DFT results

Calculations on Mo3N2 (No. 194) with r2SCAN yield a crystal density of 9.38 g/cm3, a crystal binding energy relative to isolated atoms of 5.73 eV atom⁻¹ and a DOS at the Fermi level of 0.481 per eV per atom. Calculations on GaFeBi2O6 (No. 7) with r²SCAN+U, for one domain at 0 K yield an absolute c-axis piezoelectric strain coefficient d33 of 128.3 pC/N. Calculations on Sn4CaTe5 (No. 87) with r²SCAN+rVV10 yield a G-modulus of 28 GPa and a Young's modulus of 70 GPa. Calculations on Mo2W2TlNa2O12 (No. 134) (wavelength: 555, thickness: 200) with PBEsol yield a minimum plasma energy over polarizations of 4.79 eV, a ratio of the second-largest to the largest principal plasma energy of 1, a width of the transparency window above the lowest plasmon of 0.00 eV, a reflectivity at 555 nm of 8 %, a plasmonic quality factor −ε1/ε2 at 555 nm of 0.00 and a CIE L* of 35. With r²SCAN+rVV10, we obtain for In4CdP4Se (No. 160) a G-modulus of 29 GPa and a Young's modulus of 76 GPa. With time-dependent r²SCAN, we obtain for AlBS3 (No. 36) a main EELS peak energy (TDDFT) of 19.9 eV. With Boltzmann equation in PET-OMat, on a structure that the potential relaxed and DFT didn't, we obtain for V2MgF6 (No. 12) (temperature: 300) a coherence fraction κC/κL at room temperature (MLIP, BTE) of 2.95 %, a four-phonon scattering fraction for heat-carrying phonons at room temperature (BTE, MLIP) of 9.4 %, a mean free path above which phonons carry half of the heat at room temperature (Boltzmann transport, machine-learned potential) of 20.0 nm, an aa component of the lattice thermal conductivity tensor at room temperature (phonon Boltzmann equation, ML interatomic potential) of 9.40 W/m-K, a MLIP-BTE κl ∥ b at room temperature of 18.91 W/m-K and a κph ∥ c (300 K, BTE, ML potential) of 7.11 W/m-K. With r2SCAN, we obtain for PtSr4As2 (No. 122) an atomic volume of 29.6 Å³/atom. In the lab, SiC (6H, P63mc) shows a thermal conductivity of 490 W/(m K) (single crystal, in the basal plane, 300 K, high purity). With r2SCAN, we obtain for 2H-silicon carbide (temperature: 300) a r2SCAN Boltzmann-transport lattice thermal conductivity κl along the best-conducting direction at room temperature of 501.34 W/m-K, a κL (avg., isotopically pure, 300 K, r2SCAN-BTE) of 537.61 W/m-K, a Γ_4ph/Γ_total of heat-carrying phonons at room temperature (r2SCAN, BTE) of 1.2 %, a phonon mean free path at which the normalized cumulative κL reaches 0.5 (BTE with r2SCAN, T = 300 K) of 947.6 nm, a lattice thermal conductivity along the a axis at room temperature from the Boltzmann transport equation with r2SCAN of 501.34 W/m-K and a component of the lattice thermal conductivity tensor along b at room temperature (DFT-r2SCAN, BTE) of 501.34 W/m-K. Experiment gives ZrSe2 (1T, P-3m1) a band gap of 1.1 eV. With r²SCAN+rVV10, we obtain for ZrSe2 (zirconium diselenide) (No. 166) a computed band gap of 0.55 eV. With Boltzmann equation in PET-MAD, on a structure that the potential relaxed and DFT didn't, we obtain for Si3P4 (No. 12) (temperature: 300) a mean phonon thermal conductivity κph at room temperature from the Peierls-Boltzmann equation with a learned interatomic potential of 29.68 W/m-K, a lattice thermal conductivity along the most conductive direction at room temperature from the Boltzmann transport equation with a machine-learned potential of 59.01 W/m-K, a MLIP-BTE phonon thermal conductivity at room temperature, minimised over all directions of 8.94 W/m-K, a ratio of maximum to minimum directional lattice thermal conductivity at room temperature from the Boltzmann transport equation with a machine learning interatomic potential of 6.60, a mean phonon thermal conductivity κph at room temperature for isotopically pure material (Boltzmann transport, machine-learned force field) of 30.02 W/m-K and a MLIP-predicted mean relative line width of the phonon modes at room temperature from the Peierls-Boltzmann equation of 0.43 %. Calculations on Mg2Ti3O8 (P4332) with PBE0 (remark: without LO-TO splitting) yield a top zone-centre optical mode of 778 cm⁻¹. With r2SCAN, we obtain for GdLu3O6 (R3) a bulk modulus B0 of 157 GPa. Calculations on Sn2Ac2O7 (No. 227) with r2SCAN yield a hole effective mass in the heaviest direction of 2.18 m_e, an energy separation to the next band at the valence band maximum of 0.00 eV, a closest approach in energy of the top valence band to the next lower band around the VBM of 0.00 eV and an energy separation between the VBM and the opposite-spin valence band edge of 0.00 eV. With r2SCAN, we obtain for SnTiHf2B4 (No. 187) a computed band gap of 0.00 eV. Calculations on Sn2ZnTeO8 (No. 12) with SCAN yield a crystal density of 6.63 g/cm3. Calculations on ZnAl (R-3m) with r2SCAN yield a photon-energy span of the hyperbolic band of 0.00 eV, a C* value in CIELAB colour space of 1, a CIE L* of 94, a CIE a* of 0.00, a b* of -1 and a minimum plasma energy over polarizations of 10.11 eV. Calculations on BaSrTi2O6 (BST50) (No. 160) with r²SCAN+rVV10 yield a net magnetization of 0.00 μB per atom. Calculations on Cu3Ba2O5 (No. 65) with Boltzmann equation in the hybrid HSE06 yield a κC/(κP + κC) at room temperature (phonon BTE, HSE06) of 8.40 % and an average frequency-normalised phonon broadening at room temperature at the HSE06 level of 2.7 %. With r2SCAN, we obtain for MoC (molybdenum monocarbide) (No. 109) a bulk modulus B0 of 368 GPa. Calculations on BaCu2O4 (C2/m) (temperature: 300) with HSE06 yield a maximum directional lattice thermal conductivity κ_lat at room temperature (BTE with HSE06 force constants) of 23.71 W/m-K, an average lattice thermal conductivity without isotope scattering at room temperature from the Boltzmann transport equation using HSE06 of 9.33 W/m-K, a 4ph share of the total scattering rate of heat-carrying phonons at room temperature (HSE06 phonon BTE) of 15.4 %, a phonon mean free path at 50% cumulative lattice thermal conductivity at room temperature (BTE, HSE06) of 12.0 nm, an a-axis lattice thermal conductivity at room temperature (BTE, HSE06) of 1.49 W/m-K and a HSE06-BTE κl ∥ b at room temperature of 23.71 W/m-K. Calculations on Mg3GeN (No. 221) with r2SCAN (remark: the magnetic order is undecided) yield a highest magnetic moment on any atom of 0.11 Bohr magnetons, a Js of 0.03 T, a spin polarization ratio at the Fermi energy (absolute value) of 22 % and an E(lowest non-FM order) − E(FM) of 3 meV per magnetic atom. Calculations on GaZnGeN3 (No. 4) (temperature: 300) with r2SCAN yield a r2SCAN Boltzmann-transport lattice thermal conductivity κl along the best-conducting direction at room temperature of 79.13 W/m-K, a κL (avg., isotopically pure, 300 K, r2SCAN-BTE) of 81.55 W/m-K, a Γ_4ph/Γ_total of heat-carrying phonons at room temperature (r2SCAN, BTE) of 3.4 %, a phonon mean free path at which the normalized cumulative κL reaches 0.5 (BTE with r2SCAN, T = 300 K) of 556.0 nm, a lattice thermal conductivity along the a axis at room temperature from the Boltzmann transport equation with r2SCAN of 72.66 W/m-K and a component of the lattice thermal conductivity tensor along b at room temperature (DFT-r2SCAN, BTE) of 79.13 W/m-K. With r²SCAN, Reuss's bound at 300 K, we obtain for Ga2ZnLi4 (No. 166) a r2SCAN Reuss-averaged bulk modulus at room temperature of 37.0 GPa. With r²SCAN+rVV10, we obtain for BiBa (No. 189) a net magnetization of 0.00 μB per atom. Calculations on Cd2MgAs2 (No. 137) (temperature: 300) with r²SCAN+rVV10 yield a r2SCAN Boltzmann-transport lattice thermal conductivity κl along the best-conducting direction at room temperature of 1.13 W/m-K, a κL (avg., isotopically pure, 300 K, r2SCAN-BTE) of 1.13 W/m-K, a Γ_4ph/Γ_total of heat-carrying phonons at room temperature (r2SCAN, BTE) of 15.5 %, a phonon mean free path at which the normalized cumulative κL reaches 0.5 (BTE with r2SCAN, T = 300 K) of 36.9 nm, a lattice thermal conductivity along the a axis at room temperature from the Boltzmann transport equation with r2SCAN of 1.13 W/m-K and a component of the lattice thermal conductivity tensor along b at room temperature (DFT-r2SCAN, BTE) of 1.13 W/m-K. With r2SCAN, we obtain for In2KO3 (No. 139) a formation energy per atom of -1.63 eV atom⁻¹. With r²SCAN+DMFT on the frontier bands at 600 K, paramagnetic, we obtain for MoKO3 (No. 221) (bands: r2scan, kelvin: 600) a PM-phase bandgap Eg with the frontier bands treated in DMFT of 0.0 eV and an effective mass enhancement m*/mb (DFT+DMFT, frontier-band model) of 1.3. Calculations on WYBaRbO6(111) surface (No. 129) with r2SCAN yield a surface energy γ of 1.07 J m-2. With r2SCAN, we obtain for the (11-20) surface of MnNi4Ga2Al (R-3m) a surface energy γ of 1.59 J m-2. Calculations on Ca3KN12 (No. 191) with PBEsol yield a formation energy per atom of -0.42 eV atom⁻¹. Calculations on Ga2OF4(110) surface (No. 9) with PBEsol yield a surface energy γ of 0.56 J m-2.